Relaxed structures from a DFT study of interstitial H in amorphous In-Hf-Zn oxide (In:Hf:Zn = 3:1:2)

They can include metastable forms and reference structures, such as a clean host or a free molecule. Learned potentials proposed many of the starting structures, and made any amorphous part.

A periodic cell (HHf10In30O85Zn20, charge +1), relaxed in r2SCAN:
146
Lattice="12.2085 0 0 0 12.2085 0 0 0 12.2085" pbc="T T T"
O 10.29 1.221 0.139
O 5.593 6.366 0.175
Zn 5.05 8.278 0.23
O 5.404 11.593 0.233
O 11.885 11.225 0.3
O 7.141 1.879 0.504
Zn 9.006 5.608 0.558
O 0.418 8.322 0.709
O 6.805 9.038 0.65
O 2.856 11.093 1.047
Zn 7.4 12.206 1.025
O 3.663 1.217 1.141
Zn 3.761 3.093 1.066
O 1.268 5.657 1.128
Zn 0.737 3.712 1.206
O 5.444 3.831 1.518
O 9.438 9.01 1.49
In 2.292 9.188 1.551
O 0.504 1.26 1.737
O 7.936 4.616 1.901
In 11.182 10.033 1.945
Hf 6.017 5.724 2.075
Hf 4.663 11.823 2.108
Hf 10.632 1.203 2.169
O 10.233 6.128 2.16
O 11.328 3.346 2.279
O 4.524 9.383 2.255
Zn 1.664 12.097 2.323
In 0.005 6.895 2.417
Hf 6.906 2.848 2.586
O 2.376 3.402 2.601
O 6.661 11.302 2.56
O 8.831 1.998 2.664
O 7.171 7.265 2.68
Hf 6.608 9.302 2.712
Zn 2.501 5.411 2.835
Zn 9.768 4.366 2.916
O 4.208 6.23 2.902
O 0.847 10.427 2.872
O 10.122 11.602 2.92
O 5.497 1.367 3.096
In 9.217 7.61 3.278
O 1.948 7.954 3.258
O 3.246 12.168 3.545
Zn 3.453 1.998 3.585
O 11.222 8.421 3.556
O 0.73 5.389 3.768
In 0.478 3.086 3.948
O 6.178 4.606 3.865
In 3.917 7.994 4.028
O 8.237 9.354 4.03
O 11.159 1.533 4.243
O 5.663 8.974 4.575
O 7.247 2.591 4.73
In 0.731 9.359 4.672
O 9.489 4.062 4.811
In 9.191 1.894 4.928
In 9.461 10.759 4.875
O 1.631 1.478 5.026
Zn 4.593 4.367 5.011
In 5.992 1.065 5.284
O 8.445 6.77 5.349
O 4.191 2.421 5.368
Zn 12.154 0.516 5.536
In 7.548 4.803 5.531
Zn 7.218 8.348 5.61
O 2.589 10.013 5.616
O 11.47 10.834 5.558
In 2.933 12.059 5.602
O 8.259 0.108 5.719
In 0.843 5.75 5.819
O 0.348 3.627 5.946
O 2.867 4.88 5.878
O 3.912 7.392 6.011
O 0.539 7.862 6.08
O 4.958 11.639 6.133
Zn 10.577 3.885 6.453
O 5.552 5.15 6.567
O 9.173 9.199 6.583
In 2.347 2.906 6.758
In 4.327 9.38 6.827
O 11.151 5.643 6.904
O 9.998 2.014 6.968
In 9.808 7.204 7.007
O 6.283 1.672 7.419
O 6.364 8.727 7.382
O 0.241 0.444 7.462
O 7.922 3.945 7.46
Hf 3.719 6.096 7.527
Zn 11.236 10.89 7.546
O 2.89 0.912 7.562
In 8.297 0.938 7.898
O 1.579 6.095 7.91
In 5.853 3.652 8.021
Hf 0.898 8.142 8.044
In 4.916 0.227 8.168
In 8.067 9.902 8.179
O 3.738 3.899 8.341
O 3.097 8.126 8.258
O 0.714 10.165 8.275
O 9.606 11.399 8.432
O 1.019 3.202 8.543
O 11.175 7.866 8.536
O 3.555 10.8 8.518
In 11.418 1.967 8.563
Zn 0.039 5.062 8.631
O 8.653 6.499 8.729
O 6.863 11.538 8.662
Zn 6.844 7.293 8.784
Hf 1.67 11.941 8.82
O 10.686 3.875 9.11
O 5.181 6.343 9.053
In 8.62 4.422 9.367
O 8.957 1.531 9.835
O 11.837 0.368 9.951
O 7.528 8.946 9.973
In 2.416 3.327 10.093
O 6.549 3.865 10.059
Zn 10.312 7.122 10.07
In 3.157 9.164 10.052
O 5.097 0.728 10.231
O 1.15 8.187 10.174
H 5.909 8.92 10.191
O 2.123 1.161 10.397
O 11.96 5.918 10.627
O 5.141 9.375 10.635
O 1.968 10.812 10.639
In 9.894 11.891 10.594
O 2.722 5.465 10.654
In 6.382 11.161 10.671
In 4.902 5.233 10.813
O 10.269 9.716 10.802
Zn 11.224 4.129 11.053
Zn 5.867 2.311 11.232
In 0.115 9.73 11.157
O 4.121 3.308 11.359
O 9.32 4.182 11.434
Hf 1.452 6.648 11.548
In 3.493 0.083 11.575
O 0.607 3.141 11.575
O 9.134 7.081 11.569
Zn 8.777 2.326 11.701
O 8.208 11.232 11.73
In 0.32 1 11.835
Hf 8.599 8.977 11.881
O 3.082 8.083 12.041

A periodic cell (HHf10In30O85Zn20, charge +1), relaxed in HSE06:
146
Lattice="12.2085 0 0 0 12.2085 0 0 0 12.2085" pbc="T T T"
O 10.29 1.183 0.142
O 5.543 6.346 0.218
O 5.4 11.608 0.227
Zn 5.06 8.271 0.269
O 12.034 11.212 0.347
O 7.131 1.87 0.504
Zn 9.019 5.616 0.532
O 0.443 8.307 0.719
O 6.856 9.056 0.657
Zn 7.37 12.177 1
O 3.625 1.239 1.072
Zn 3.778 3.109 1.071
O 1.252 5.658 1.132
O 2.928 11.049 1.094
Zn 0.744 3.685 1.213
O 5.449 3.835 1.545
O 9.502 9.015 1.466
In 2.326 9.141 1.558
O 0.505 1.25 1.728
O 7.93 4.626 1.862
In 11.22 10.038 1.951
Hf 6.038 5.707 2.101
Hf 4.651 11.973 2.093
Hf 10.648 1.205 2.175
O 10.221 6.13 2.166
O 4.54 9.054 2.184
O 11.332 3.342 2.291
Zn 1.648 12.048 2.278
In 12.196 6.893 2.413
Hf 6.931 2.851 2.587
O 2.337 3.405 2.59
O 6.581 11.309 2.557
O 8.854 2.013 2.658
O 7.175 7.27 2.69
Hf 6.583 9.298 2.707
Zn 2.445 5.42 2.836
Zn 9.758 4.364 2.915
O 0.882 10.378 2.885
O 10.162 11.599 2.924
O 5.447 1.446 3.08
O 4.23 6.03 3.112
In 9.22 7.638 3.246
O 1.984 7.901 3.256
O 3.232 12.197 3.539
Zn 3.342 2.032 3.643
O 11.232 8.413 3.555
O 0.683 5.395 3.787
O 6.29 4.585 3.871
In 0.44 3.114 3.974
In 3.951 7.904 4.031
O 8.243 9.372 3.996
O 11.164 1.536 4.251
O 5.641 8.989 4.566
O 7.266 2.527 4.712
In 0.748 9.339 4.679
O 9.479 4.041 4.812
In 9.2 1.874 4.941
Zn 4.583 4.505 4.946
In 9.479 10.745 4.877
O 1.642 1.499 5.032
In 5.89 1.181 5.295
O 4.169 2.539 5.353
O 8.445 6.778 5.355
Zn 12.159 0.505 5.53
In 7.57 4.822 5.542
Zn 7.217 8.374 5.6
O 2.573 10.037 5.648
O 11.482 10.816 5.562
In 2.922 12.056 5.598
O 8.361 0.09 5.756
In 0.828 5.763 5.832
O 2.837 4.921 5.908
O 0.35 3.637 5.963
O 3.904 7.407 6.031
O 0.557 7.868 6.09
O 4.949 11.719 6.098
Zn 10.567 3.898 6.455
O 5.544 5.171 6.558
O 9.128 9.187 6.575
In 2.369 2.936 6.762
In 4.3 9.366 6.836
O 11.141 5.659 6.906
O 10.005 2.027 6.986
In 9.785 7.204 7.012
O 6.278 1.694 7.425
O 7.91 3.962 7.449
O 6.341 8.74 7.377
O 0.264 0.433 7.457
Hf 3.703 6.096 7.54
O 2.901 0.921 7.55
Zn 11.246 10.899 7.555
In 8.301 0.928 7.879
O 1.562 6.114 7.931
In 5.848 3.678 8.008
Hf 0.879 8.145 8.062
In 4.924 0.229 8.151
In 8.045 9.911 8.166
O 3.74 3.909 8.342
O 3.085 8.124 8.275
O 0.716 10.17 8.306
O 9.596 11.389 8.425
In 11.463 1.971 8.53
O 1.042 3.203 8.547
O 11.146 7.893 8.521
O 3.576 10.793 8.486
Zn 0.039 5.054 8.629
O 8.65 6.471 8.729
O 6.852 11.541 8.653
Zn 6.841 7.3 8.783
Hf 1.702 11.934 8.811
O 10.687 3.848 9.098
O 5.175 6.34 9.067
In 8.618 4.392 9.354
O 8.88 1.519 9.836
O 11.812 0.394 9.946
O 6.544 3.874 10.038
Zn 10.306 7.091 10.048
O 7.542 8.949 9.958
In 2.424 3.316 10.103
In 3.174 9.137 10.059
O 5.075 0.707 10.216
O 1.125 8.194 10.182
H 5.93 8.925 10.223
O 2.116 1.145 10.395
In 9.861 11.916 10.55
O 11.953 5.912 10.611
O 2.026 10.802 10.632
O 2.709 5.448 10.668
O 5.154 9.372 10.654
In 6.366 11.169 10.658
In 4.893 5.241 10.819
O 10.301 9.794 10.841
Zn 11.228 4.118 11.032
Zn 5.864 2.305 11.203
In 0.139 9.743 11.171
O 4.132 3.322 11.351
O 9.322 4.172 11.415
Hf 1.441 6.649 11.547
In 3.483 0.042 11.56
O 0.604 3.13 11.578
O 9.146 7.106 11.561
Zn 8.776 2.314 11.712
O 8.189 11.239 11.695
In 0.302 1.001 11.825
Hf 8.626 9.006 11.873
O 3.061 8.065 12.001

A periodic cell (HHf10In30O85Zn20, charge +1), relaxed in r2SCAN:
146
Lattice="12.2085 0 0 0 12.2085 0 0 0 12.2085" pbc="T T T"
O 10.33 1.274 0.119
O 5.615 6.281 0.123
O 5.226 11.265 0.138
O 7.134 1.892 0.312
O 11.831 11.241 0.269
H 7.169 0.922 0.357
Zn 9.021 5.564 0.577
O 6.816 8.919 0.599
O 0.398 8.391 0.749
Zn 3.786 3.067 1.007
O 3.896 1.192 1.054
O 1.263 5.664 1.108
O 2.772 11.147 1.069
Zn 0.752 3.719 1.169
O 5.463 3.773 1.546
In 2.348 9.209 1.541
O 9.37 9.284 1.474
Zn 8.45 11.175 1.592
O 0.533 1.275 1.72
O 7.945 4.588 1.881
In 11.277 10.011 1.927
Hf 6.015 5.682 2.034
Hf 4.77 11.779 2.023
Hf 10.657 1.288 2.119
O 10.234 6.151 2.204
O 11.354 3.37 2.273
O 4.477 9.433 2.339
In 0.025 6.896 2.424
Zn 1.695 12.139 2.392
O 2.423 3.369 2.543
O 6.728 11.153 2.465
O 8.854 2.058 2.65
Hf 6.924 2.849 2.663
O 7.205 7.198 2.654
Hf 6.515 9.171 2.698
Zn 2.528 5.377 2.787
O 9.98 11.632 2.772
Zn 9.777 4.37 2.928
O 4.218 6.23 2.864
O 0.823 10.507 2.945
O 5.643 1.278 3.084
O 1.918 7.98 3.23
In 9.205 7.578 3.362
Zn 3.575 1.988 3.498
O 11.197 8.44 3.529
O 3.345 12.203 3.492
O 0.775 5.368 3.739
In 0.524 3.05 3.924
O 6.196 4.58 3.85
In 3.867 7.967 4.035
O 8.207 9.339 3.978
O 11.166 1.482 4.199
O 5.671 8.847 4.581
In 0.729 9.372 4.681
O 7.268 2.591 4.771
O 9.503 4.055 4.813
In 9.218 1.884 4.921
In 9.417 10.698 4.912
O 1.629 1.443 4.993
Zn 4.595 4.32 4.996
In 6.042 1.015 5.288
O 4.228 2.365 5.312
O 8.44 6.756 5.365
Zn 12.154 0.507 5.534
In 7.553 4.798 5.533
O 11.42 10.826 5.538
O 2.612 10.039 5.554
In 2.997 12.089 5.551
O 8.245 0.089 5.687
Zn 7.184 8.307 5.678
In 0.851 5.725 5.793
O 0.342 3.6 5.911
O 2.864 4.821 5.852
O 3.863 7.367 5.997
O 0.594 7.845 6.041
O 4.991 11.61 6.141
Zn 10.584 3.874 6.468
O 5.54 5.126 6.528
O 9.09 9.146 6.53
In 2.329 2.875 6.749
In 4.269 9.39 6.812
O 9.988 1.99 6.944
O 11.173 5.644 6.873
In 9.784 7.168 7.069
O 6.307 1.647 7.424
O 6.282 8.845 7.407
O 0.231 0.452 7.451
O 2.913 0.91 7.53
O 7.936 3.971 7.451
Hf 3.707 6.067 7.503
Zn 11.281 10.877 7.545
In 8.308 0.911 7.902
O 1.585 6.068 7.885
In 5.867 3.643 7.979
Hf 0.924 8.133 8.014
In 8.086 9.917 8.143
In 4.964 0.172 8.192
O 3.099 8.12 8.234
O 0.777 10.163 8.194
O 3.743 3.877 8.324
O 9.642 11.369 8.397
O 0.999 3.163 8.523
O 11.206 7.943 8.486
O 3.535 10.811 8.498
In 11.352 1.924 8.599
Zn 0.046 5.03 8.598
O 6.918 11.54 8.741
O 8.848 6.516 8.846
Hf 1.679 11.948 8.786
O 5.135 6.314 9.025
O 10.681 3.869 9.075
Zn 6.194 7.904 9.183
In 8.616 4.518 9.345
O 9.121 1.49 9.777
O 11.859 0.31 9.942
O 6.553 3.839 10.012
Zn 10.382 7.094 10.038
O 7.671 9.05 9.985
In 3.164 9.185 10.036
In 2.396 3.306 10.064
O 5.11 0.64 10.239
O 1.174 8.184 10.161
O 2.136 1.149 10.39
O 5.152 9.129 10.421
O 2.716 5.44 10.637
O 11.996 5.913 10.592
O 1.943 10.808 10.618
In 9.915 11.815 10.597
In 6.403 10.883 10.731
In 4.899 5.183 10.752
O 10.31 9.658 10.783
Zn 5.802 2.266 11.049
Zn 11.232 4.139 11.01
In 0.139 9.726 11.154
O 4.109 3.292 11.316
O 9.326 4.187 11.406
In 3.492 0.01 11.544
O 0.606 3.131 11.55
Hf 1.489 6.645 11.526
Zn 8.85 2.321 11.578
O 9.298 7.063 11.671
In 0.353 0.977 11.811
Hf 8.64 8.891 11.822
O 8.252 11.247 11.817
O 3.083 8.05 12.073
Zn 5.11 8.197 12.187

A periodic cell (HHf10In30O85Zn20, charge +1), relaxed in HSE06:
146
Lattice="12.2085 0 0 0 12.2085 0 0 0 12.2085" pbc="T T T"
O 10.323 1.255 0.132
O 5.593 6.26 0.135
O 5.295 11.41 0.149
O 7.103 1.901 0.304
O 11.908 11.229 0.293
H 7.079 0.935 0.356
Zn 9.022 5.574 0.561
O 6.831 8.924 0.579
O 0.412 8.374 0.75
Zn 3.805 3.042 0.998
O 3.777 1.173 1.123
O 1.25 5.67 1.109
O 2.832 11.082 1.058
Zn 0.771 3.704 1.176
O 9.383 9.325 1.445
In 2.356 9.173 1.54
O 5.44 3.765 1.602
Zn 8.458 11.194 1.575
O 0.531 1.251 1.713
O 7.931 4.571 1.85
In 11.28 10.021 1.933
Hf 6.032 5.666 2.041
Hf 4.779 11.747 2.042
Hf 10.677 1.288 2.132
O 10.225 6.134 2.221
O 11.379 3.364 2.293
O 4.526 9.409 2.311
Zn 1.721 12.104 2.335
In 0.011 6.888 2.415
O 6.744 11.139 2.476
O 2.394 3.377 2.552
O 7.242 7.18 2.629
O 8.87 2.078 2.651
Hf 6.928 2.837 2.672
Hf 6.563 9.155 2.679
Zn 2.515 5.383 2.784
O 9.992 11.643 2.768
Zn 9.768 4.337 2.914
O 4.233 6.189 2.904
O 0.827 10.491 2.944
O 5.648 1.258 3.075
O 1.966 7.988 3.24
In 9.219 7.544 3.401
Zn 3.557 1.957 3.466
O 11.208 8.423 3.51
O 3.342 12.173 3.504
O 0.771 5.4 3.749
In 0.537 3.052 3.933
O 6.243 4.582 3.865
In 3.91 7.937 4.032
O 8.252 9.321 3.969
O 11.164 1.491 4.212
O 5.71 8.803 4.539
In 0.748 9.366 4.673
O 7.271 2.563 4.766
O 9.488 4.043 4.809
In 9.218 1.875 4.926
In 9.411 10.691 4.926
O 1.629 1.447 5.001
Zn 4.608 4.334 4.994
In 6.013 1.039 5.285
O 4.22 2.386 5.276
O 8.449 6.747 5.385
Zn 12.156 0.491 5.524
In 7.565 4.795 5.541
O 11.407 10.812 5.538
O 2.579 10.076 5.605
In 2.994 12.103 5.553
O 8.269 0.085 5.692
Zn 7.179 8.307 5.697
In 0.857 5.744 5.793
O 0.36 3.618 5.903
O 2.865 4.837 5.864
O 3.857 7.399 6.009
O 0.603 7.862 6.045
O 4.984 11.641 6.132
Zn 10.6 3.883 6.435
O 5.54 5.136 6.535
O 9.045 9.129 6.55
In 2.343 2.887 6.745
In 4.218 9.399 6.84
O 9.987 1.999 6.949
O 11.179 5.653 6.865
In 9.779 7.162 7.09
O 0.241 0.441 7.448
O 6.303 1.653 7.421
O 7.92 3.97 7.447
O 6.237 8.876 7.407
O 2.916 0.923 7.527
Hf 3.703 6.073 7.502
Zn 11.28 10.887 7.55
In 8.303 0.92 7.893
O 1.584 6.085 7.88
In 5.863 3.648 7.97
Hf 0.913 8.14 8.022
In 8.056 9.935 8.142
In 4.961 0.176 8.181
O 0.761 10.168 8.234
O 3.749 3.884 8.325
O 3.084 8.13 8.257
O 9.618 11.378 8.377
O 1.02 3.163 8.516
O 11.197 7.945 8.482
O 3.531 10.817 8.485
In 11.387 1.929 8.562
Zn 0.05 5.025 8.586
O 6.901 11.55 8.749
O 8.881 6.463 8.849
Hf 1.694 11.947 8.79
O 5.106 6.338 9.045
O 10.691 3.838 9.068
Zn 6.145 7.947 9.186
In 8.627 4.477 9.334
O 9.046 1.488 9.785
O 11.825 0.343 9.938
O 6.542 3.855 9.989
Zn 10.389 7.061 10.037
O 7.661 9.053 9.971
In 2.397 3.297 10.068
In 3.151 9.188 10.052
O 5.068 0.653 10.213
O 1.161 8.192 10.174
O 2.122 1.144 10.403
O 5.132 9.176 10.455
O 12.005 5.896 10.576
O 1.962 10.816 10.619
In 9.883 11.838 10.553
In 4.885 5.185 10.748
O 2.706 5.418 10.655
In 6.4 10.901 10.734
O 10.322 9.712 10.778
Zn 5.809 2.269 10.998
Zn 11.236 4.123 10.995
In 0.143 9.738 11.158
O 4.115 3.289 11.309
O 9.327 4.179 11.394
Hf 1.482 6.643 11.527
In 3.493 0.033 11.565
Zn 8.84 2.31 11.602
O 0.604 3.121 11.557
O 9.321 7.091 11.677
In 0.325 0.978 11.807
Hf 8.657 8.92 11.804
O 8.249 11.249 11.789
O 3.081 8.035 12.063
Zn 5.117 8.186 12.197

A periodic cell (HHf10In30O85Zn20, charge -1), relaxed in r2SCAN:
146
Lattice="12.2085 0 0 0 12.2085 0 0 0 12.2085" pbc="T T T"
O 10.631 1.89 0.032
O 5.134 11.194 0.07
O 5.615 6.204 0.184
O 11.533 11.365 0.215
O 7.118 2.019 0.307
O 6.746 8.875 0.522
Zn 8.931 5.553 0.601
O 0.355 8.464 0.773
H 9.106 0.51 0.969
O 3.966 1.194 1.025
Zn 3.752 3.082 0.997
O 2.712 11.159 1.037
O 1.209 5.709 1.107
Zn 0.729 3.734 1.157
O 9.27 9.436 1.398
Zn 8.436 11.361 1.436
In 2.346 9.212 1.559
O 0.532 1.227 1.683
O 5.316 3.723 1.935
O 7.834 4.534 1.926
In 11.194 10.032 1.95
Hf 10.639 1.207 2.024
Hf 4.781 11.709 1.979
Hf 6.982 2.58 2.221
Hf 6.014 5.649 2.172
O 10.193 6.094 2.231
O 11.415 3.371 2.289
O 4.487 9.492 2.33
O 6.757 11.11 2.349
In 12.193 6.887 2.43
Zn 1.687 12.139 2.408
O 2.4 3.369 2.521
O 7.3 7.197 2.519
Hf 6.578 9.149 2.619
O 8.979 2.198 2.663
O 4.107 6.33 2.666
Zn 2.502 5.368 2.765
Zn 9.762 4.27 2.902
O 0.798 10.497 2.915
O 10.083 11.583 2.971
O 5.71 1.152 3.052
O 1.901 8.019 3.262
O 3.352 0.039 3.44
Zn 3.71 2.025 3.395
In 9.192 7.498 3.446
O 11.155 8.419 3.509
O 0.782 5.401 3.755
In 0.52 3.014 3.912
In 3.882 7.917 4.015
O 8.206 9.301 3.977
O 6.041 5.218 4.147
O 11.135 1.506 4.162
O 5.702 8.756 4.475
O 7.201 2.731 4.582
In 0.727 9.371 4.671
O 9.513 4.101 4.83
In 9.17 1.954 4.863
In 9.406 10.726 4.858
O 1.59 1.424 5.007
Zn 4.58 4.385 5.065
In 6.058 1.11 5.229
O 4.229 2.422 5.244
O 8.454 6.752 5.403
Zn 12.094 0.486 5.487
In 7.537 4.782 5.516
O 11.426 10.789 5.538
In 3.005 12.127 5.493
O 8.215 0.152 5.633
Zn 7.159 8.29 5.648
O 2.595 10.08 5.553
In 0.826 5.72 5.814
O 0.325 3.598 5.895
O 2.822 4.82 5.9
O 3.813 7.373 6.005
O 0.569 7.848 6.049
O 4.989 11.672 6.086
Zn 10.582 3.864 6.462
O 9.084 9.145 6.51
O 5.443 5.14 6.698
In 2.275 2.868 6.754
In 4.194 9.389 6.831
O 9.958 1.988 6.922
O 11.163 5.622 6.92
In 9.769 7.158 7.093
O 0.203 0.44 7.419
O 6.305 1.663 7.386
O 7.912 3.98 7.442
O 6.219 8.837 7.353
O 2.893 0.911 7.507
Hf 3.681 6.063 7.534
Zn 11.271 10.83 7.508
In 8.296 0.89 7.87
O 1.545 6.059 7.925
In 5.844 3.621 8.016
Hf 0.89 8.113 8.031
In 4.938 0.189 8.135
In 8.048 9.887 8.107
O 0.772 10.149 8.173
O 3.059 8.129 8.252
O 9.625 11.336 8.335
O 3.696 3.834 8.361
O 0.963 3.141 8.522
O 11.182 7.925 8.49
O 3.514 10.821 8.505
In 11.32 1.901 8.58
Zn -0.001 5.006 8.663
O 6.879 11.52 8.654
Hf 1.643 11.943 8.756
O 8.858 6.489 8.861
O 10.654 3.81 9.138
O 5.062 6.338 9.089
Zn 6.159 7.883 9.149
In 8.601 4.505 9.359
O 9.115 1.41 9.78
O 11.861 0.287 9.909
O 7.651 8.932 9.893
O 6.534 3.826 10.006
In 2.402 3.316 10.058
Zn 10.363 7.105 10.084
In 3.119 9.189 10.064
O 5.096 0.641 10.192
O 1.125 8.185 10.181
O 2.134 1.144 10.352
O 5.118 9.109 10.384
In 9.921 11.706 10.506
O 11.957 5.85 10.615
O 1.874 10.811 10.618
O 2.722 5.449 10.651
O 10.329 9.541 10.711
In 6.329 10.89 10.658
In 4.914 5.168 10.784
Zn 5.835 2.21 11.087
Zn 11.164 3.993 11.109
In 0.104 9.757 11.219
O 4.137 3.285 11.345
O 9.227 4.209 11.405
In 3.465 0.031 11.531
O 0.757 3.208 11.528
Hf 1.447 6.618 11.502
O 8.209 11.081 11.544
Zn 8.817 2.256 11.594
O 9.292 7.066 11.724
In 0.349 1.055 11.762
Hf 8.568 8.891 11.783
O 3.048 8.056 12.07
Zn 5.07 8.106 12.152

A periodic cell (HHf10In30O85Zn20, charge -1), relaxed in HSE06:
146
Lattice="12.2085 0 0 0 12.2085 0 0 0 12.2085" pbc="T T T"
O 10.632 1.904 0.054
O 5.152 11.244 0.072
O 5.591 6.187 0.196
O 11.566 11.356 0.225
O 7.113 2.025 0.303
O 6.763 8.869 0.509
Zn 8.93 5.564 0.588
O 0.368 8.463 0.776
H 9.12 0.514 0.966
Zn 3.774 3.078 0.994
O 2.737 11.122 1.038
O 3.916 1.186 1.06
O 1.19 5.715 1.105
Zn 0.745 3.713 1.168
O 9.285 9.466 1.364
Zn 8.435 11.358 1.417
In 2.356 9.191 1.56
O 0.535 1.212 1.678
O 7.831 4.52 1.912
Hf 10.652 1.207 2.039
O 5.321 3.71 1.961
In 11.196 10.037 1.956
Hf 4.784 11.689 1.987
Hf 6.991 2.568 2.22
Hf 6.025 5.635 2.184
O 10.188 6.083 2.238
O 11.438 3.361 2.317
O 4.517 9.476 2.314
O 6.761 11.1 2.348
In 12.179 6.883 2.422
Zn 1.699 12.116 2.386
O 2.388 3.374 2.521
O 7.323 7.18 2.502
Hf 6.607 9.137 2.602
O 8.985 2.193 2.671
O 4.117 6.298 2.703
Zn 2.483 5.374 2.759
Zn 9.768 4.254 2.901
O 0.791 10.489 2.923
O 5.72 1.138 3.049
O 10.098 11.585 2.978
O 1.943 8.039 3.272
O 3.353 0.023 3.448
Zn 3.719 2.006 3.372
In 9.197 7.476 3.462
O 11.159 8.405 3.49
O 0.777 5.435 3.762
In 0.532 3.002 3.925
In 3.912 7.897 4.021
O 8.241 9.293 3.954
O 11.135 1.507 4.178
O 6.071 5.208 4.159
O 5.735 8.713 4.439
O 7.212 2.716 4.586
In 0.745 9.371 4.668
O 9.51 4.085 4.83
In 9.403 10.728 4.85
In 9.173 1.944 4.869
O 1.589 1.425 5.021
Zn 4.59 4.385 5.074
In 6.048 1.131 5.229
O 4.23 2.428 5.221
O 8.47 6.741 5.406
Zn 12.095 0.47 5.488
In 7.558 4.773 5.513
O 11.409 10.773 5.54
In 3.013 12.147 5.497
O 8.233 0.149 5.633
O 2.578 10.118 5.591
Zn 7.163 8.297 5.656
In 0.831 5.736 5.812
O 0.342 3.613 5.888
O 2.818 4.824 5.912
O 3.801 7.397 6.016
O 0.586 7.863 6.05
O 4.989 11.717 6.084
Zn 10.6 3.869 6.442
O 9.024 9.127 6.515
O 5.422 5.147 6.711
In 2.275 2.879 6.765
O 9.947 1.996 6.93
O 11.169 5.633 6.907
In 4.146 9.392 6.861
In 9.763 7.154 7.099
O 6.175 8.861 7.349
O 0.199 0.434 7.427
O 6.308 1.673 7.395
O 7.891 4.002 7.439
O 2.89 0.922 7.511
Hf 3.674 6.064 7.535
Zn 11.271 10.832 7.51
In 8.292 0.887 7.865
O 1.54 6.072 7.92
In 5.837 3.629 8.013
Hf 0.88 8.118 8.038
In 4.934 0.199 8.131
In 8.017 9.896 8.103
O 0.766 10.153 8.195
O 3.045 8.137 8.274
O 9.604 11.331 8.316
O 3.691 3.829 8.368
O 0.967 3.136 8.525
O 11.171 7.939 8.473
O 3.512 10.831 8.5
In 11.325 1.899 8.566
Zn 0 5 8.65
O 6.865 11.527 8.656
Hf 1.647 11.943 8.764
O 8.885 6.46 8.856
O 10.652 3.792 9.125
O 5.039 6.347 9.104
Zn 6.115 7.915 9.141
In 8.603 4.492 9.346
O 9.093 1.398 9.776
O 11.839 0.304 9.912
O 7.643 8.928 9.875
O 6.526 3.838 9.99
In 2.398 3.308 10.066
Zn 10.37 7.085 10.075
In 3.107 9.193 10.077
O 5.077 0.644 10.184
O 1.113 8.191 10.191
O 2.122 1.137 10.372
O 5.102 9.137 10.4
In 9.905 11.703 10.467
O 11.962 5.844 10.599
O 1.88 10.811 10.621
O 2.713 5.434 10.667
O 10.339 9.573 10.7
In 6.317 10.907 10.656
In 4.904 5.169 10.784
Zn 5.84 2.216 11.066
Zn 11.165 3.99 11.092
In 0.105 9.764 11.232
O 4.137 3.286 11.339
O 9.225 4.216 11.385
In 3.463 0.043 11.548
O 0.754 3.202 11.531
Hf 1.443 6.618 11.502
O 8.201 11.087 11.513
Zn 8.823 2.258 11.596
O 9.305 7.085 11.721
In 0.324 1.058 11.763
Hf 8.579 8.908 11.759
O 3.043 8.05 12.065
Zn 5.077 8.101 12.155
